compound & system & theory & remark & result \\
\hline
bare ruthenium(0001) & H2O adsorbed on a full inhibitor layer of trimethoxy(propyl)silane (bound by Si(nPr)(OMe)3 → SiC6H15O3* + ½ H2; 1.9 per nm²), 1.57 nm² supercell & r²SCAN+rVV10 & - & change in the cell's dipole moment on adsorption (positive if its positive end points outward) 0.07 e Å; work-function shift on adsorption -0.08 eV; ZPVE contribution to the adsorption energy 0.12 eV; adsorption entropy from harmonic vibrational frequencies at 250 °C and 1 bar -157 J/(mol K) \\
AlN(0001) fully covered by NH$_{2}$ and NH$_{3}$ in a 3:1 ratio, one per top Al site & trichloro(cyclopentadienyl)hafnium adsorbed, 1.00 nm² supercell & r²SCAN+rVV10 & the polar slab has an unscreened field & change in the cell's dipole moment on adsorption (positive if its positive end points outward) -0.12 e Å; ZPVE contribution to the adsorption energy 0.01 eV; adsorption entropy from harmonic vibrational frequencies at 250 °C and 1 bar -184 J/(mol K) \\
amorphous SiO2 with 4.1 OH per nm² & FC6H4NH2 adsorbed, 1.45 nm² cell & r²SCAN+rVV10 & one patch of a glass that a learned potential made; the slab has a lower form & change in the cell's dipole moment on adsorption (positive if its positive end points outward) 0.27 e Å; ZPVE contribution to the adsorption energy 0.06 eV; adsorption entropy from harmonic vibrational frequencies at 250 °C and 1 bar -196 J/(mol K) \\
bare W(110) & bis(cyclopentadienyl)dihydridomolybdenum adsorbed, 1.13 nm² cell & r²SCAN+rVV10 & the adsorbed molecule has a nearly broken bond & change in the cell's dipole moment on adsorption (positive if its positive end points outward) 0.88 e Å; work-function shift on adsorption -1.43 eV; ZPVE contribution to the adsorption energy -0.16 eV; adsorption entropy from harmonic vibrational frequencies at 250 °C and 1 bar -201 J/(mol K) \\
amorphous Al2O3 with 7.2 OH per nm², carrying the product of Mo(C6H6)2 → Mo(C6H6)* + C6H6 & H2 adsorbed, 1.11 nm² cell & r²SCAN+rVV10 & one patch of a glass that a learned potential made; the precursor's own reaction is doubtful; the slab has a lower form & change in the cell's dipole moment on adsorption (positive if its positive end points outward) 0.01 e Å; ZPVE contribution to the adsorption energy 0.16 eV; adsorption entropy from harmonic vibrational frequencies at 250 °C and 1 bar -125 J/(mol K) \\
a-Si$_{3}$N$_{4}$ surface bearing 4.3 NH$_{2}$ groups and 4.3 NH groups per nm² & H2 adsorbed on a full inhibitor layer of hexafluoroacetylacetone (enol) (bound by Hhfac + NH2* → C5HO2F6* + NH3; 1.7 per nm²), 1.16 nm² supercell & r²SCAN+rVV10 & one patch of a glass that a learned potential made; the slab has a lower form & change in the cell's dipole moment on adsorption (positive if its positive end points outward) 0.01 e Å; ZPVE contribution to the adsorption energy 0.04 eV; adsorption entropy from harmonic vibrational frequencies at 250 °C and 1 bar -58 J/(mol K) \\
hydroxylated m-ZrO$_{2}$($\bar{1}$11) with 4.5 × 10¹⁴ bridging OH/cm² & butylphosphonic acid adsorbed, 1.33 nm² supercell & r²SCAN+rVV10 & includes a rearrangement of the surface & change in the cell's dipole moment on adsorption (positive if its positive end points outward) 0.02 e Å; ZPVE contribution to the adsorption energy 0.02 eV; adsorption entropy from harmonic vibrational frequencies at 250 °C and 1 bar -237 J/(mol K) \\
bare copper(111) & tetrakis(dimethylamido)titanium adsorbed, 0.88 nm² supercell & r²SCAN+rVV10 & crowded by its periodic images & change in the cell's dipole moment on adsorption (positive if its positive end points outward) 0.93 e Å; work-function shift on adsorption -1.90 eV; ZPVE contribution to the adsorption energy 0.07 eV; adsorption entropy from harmonic vibrational frequencies at 250 °C and 1 bar -261 J/(mol K) \\